DFT results

r²SCAN+rVV10 on rescaled rev-vdW-DF2 geometries predicts that atomic S on the Al-terminated θ-CuAl2(001) surface (1.4 S atoms/nm², most stable site) (remark: the same calculation in rev-vdW-DF2 missed its lab check on pure metals) has a ΔE_ads for H2S(g) + * → S* + H2(g) (negative if exothermic) of -2.41 eV.

RPBE on rescaled rev-vdW-DF2 geometries predicts that atomic Si on the ferromagnetic Co(0001) surface (2.1 Si atoms/nm², most stable site) (remark: the same calculation in rev-vdW-DF2 missed its lab check on pure metals) has an adsorption energy (Si taken from solid Si, negative if exothermic) of -0.19 eV.

RPBE on rescaled rev-vdW-DF2 geometries gives atomic Cl on the Si-terminated tetragonal WSi2(112) surface (1.2 Cl atoms/nm², most stable site) (remark: the same calculation in rev-vdW-DF2 missed its lab check on pure metals) an adsorption energy (Cl taken from gaseous HCl minus ½ H2, negative if exothermic) of -1.31 eV.

ωB97M-V//r²SCAN+rVV10 predicts that AlMe2Cl adsorbed on dried amorphous SiO2, with strained, exposed Si and 1.4 free OH per nm² (coverage 0.69 per nm², intact) (remark: the same calculation in r2SCAN+rVV10 missed its lab check; one small patch, and a learned potential made the glass; the surface is metastable, as it has a lower form; at best metastable, as a reacted form is lower in r2SCAN+rVV10) has an adsorption energy referenced to half a gas-phase [AlMe2Cl]2 molecule of -1.06 eV.